Sr3TiGeO7 in I4mm was studied in DFT-PBEsol, where its conduction-band effective mass equals 0.59 mₑ.

Within MVS, CO2 in P42/mnm (at 8 GPa) is found to have a conduction-band effective mass of 0.83 mₑ.

Within DFT (r2SCAN), Pb2Hg2SeTe3 in Cm (remark: doubtful: the gap is so narrow that the bands may be inverted) is found to have a conduction-band effective mass of 0.14 mₑ.

AuPO2 in Pm was studied in r2SCAN+D3(BJ) (remark: doubtful: the gap is so narrow that the bands may be inverted), where its conduction-band effective mass equals 0.80 mₑ.

C4Cl4S3 in P-1 was studied in r2SCAN+D3(BJ), where its conduction-band effective mass equals 2.18 mₑ.

Within rVV10, chrysene (C18H12) is found to have a conduction-band effective mass of 1.29 mₑ.

Na2SeS in P6_3mc (+0.8% isotropic strain within the (10-10) plane) was studied in DFT (LDA), where its conduction-band effective mass equals 0.30 mₑ.

Within DFT (r2SCAN), Ag3AsSe3 in R3c (+1.5% isotropic strain within the (0001) plane) (remark: doubtful) is found to have a conduction-band effective mass of 0.41 mₑ.